First-principles data

Q: What does r2SCAN meta-GGA give for Zn3TeO6 in Ia-3?
A: The formation energy per atom is -1.43 eV atom⁻¹.